First-principles data

As4S3Se2 in C2/c (-1.2% uniaxial strain along [100]) was studied in HSE06+D3(BJ) (remark: doubtful), where its hole effective mass mh* harmonically averaged over directions equals 0.466 m_e.